Computed values

Si substituting for Al at the (211) twin boundary in θ-CuAl2, 1.36 solute atoms per nm² by PBEsol (remark: not checked against measurements; may include another fault beside the boundary) → segregation energy from the same sort of site in bulk CuAl2 (negative if bound) (most stable site) -0.08 eV